{"formula": "Cs8Nb2O9", "sg": "P-1", "xc": "DFT-r2SCAN", "atomic volume [Å³/atom]": 26.4}